Simulation summary

1. Y2Pt3AlSi4 (P-4m2), neutral Pt vacancy (4-fold site), 30-atom cell, from the pure elements: r2SCAN+SOC (remark: doubtful: it includes the strain energy of another functional's geometry) formation energy 3.25 eV
2. ordered In0.5Ga0.5Sb (#160), neutral point defect Sb_Ga (site 1 of 2), 32-atom cell, chemical potentials of the pure elements: GGA-PBEsol formation energy 1.35 eV
3. rhombohedral scandium(III) fluoride (#167), neutral point defect V_F, 32-atom simulation cell, F-rich chemical potentials: SevenNet-0 (machine-learned potential) (remark: doubtful) formation energy 5.56 eV
4. Al3Co4Sc (#123), neutral point defect V_Sc, 32-atom cell, chemical potentials of the pure elements: r²SCAN formation energy 3.51 eV